{"compound": "WTiC2", "space_group": "Pmm2", "method": "r²SCAN", "computed electronic band gap [eV]": 0.00}